Simulation summary

At the PET-OMat-S (machine-learned potential) level, CrHf5 (space group P4/mmm, tetragonal) (remark: without LO-TO splitting) shows an ω_max(Γ) of 177 cm-1.
According to SevenNet-l3i5 (machine-learned potential), Ba4MgCdBi4 (space group Cm) has a ΔEf of -0.80 eV/atom.